Q: What does PBE0-D3(BJ) give for the gas-phase reaction CF2C(OH)CHC(CF3)OH → CF2CCHC(CF3)O + H2O?
A: The imaginary frequency of the transition state (magnitude) is 416 cm^-1, the transition-state O–H bond length for the bond being broken is 1.616 Å, the transition-state C–O bond length for the bond being broken is 1.871 Å and the r(O···H) of the newly forming bond in the transition structure is 1.012 Å.